First-principles data

- cubic monostrontium ruthenate [Pm3̄m, cubic]: PBE+rVV10L magnetic moment 0.37 μB/atom [experiment: SrRuO3 (orthorhombic): saturation moment per atom 0.28 μB (low temperature)]
- Zn₂CdNiO₄ [Amm2, orthorhombic]: PBE magnetic moment 0.25 μB/atom
- CuNiRh [I4mm, tetragonal], (001) in-plane biaxial strain of +2%: rSCAN magnetic moment 0.53 μB/atom
- CrBaSb₂ [I4/mmm, tetragonal]: PBEsol (remark: not the ground state) magnetic moment 0.99 μB/atom
- Ni₆Pd₃Fe₂Mn [Pmm2, orthorhombic]: optB88-vdW magnetic moment 1.18 μB/atom
- ZrNiF₆ [Fm3̄m, cubic]: WC magnetic moment 0.25 μB/atom
- Cr₄FeMgO₈ [Imm2, orthorhombic], uniaxial strain ε = +1.5% along [100]: PBEsol magnetic moment 0.29 μB/atom
- Fe₄C [P4̄3m, cubic], with the lattice vectors of Fe₄N: PBE magnetic moment 1.67 μB/atom